{"compound": "uncovered (111) face of copper", "system": "surface Cu atom (bonded to 9 Cu, and to Sn of the adsorbate; 0.1 Å below the adsorbate-free surface's top heavy atom) beside reacted SnI4 (split into I2Sn (on Cu) and 2 × I (on Cu)), coverage 1.14 per nm²", "method": "r²SCAN on r²SCAN+rVV10 geometries", "remark": "other products may be lower", "ground-state partial charge on Cu from Bader analysis [e]": -0.13, "net Bader charge of the core-ionized copper atom, core-hole charge included [e]": 0.36}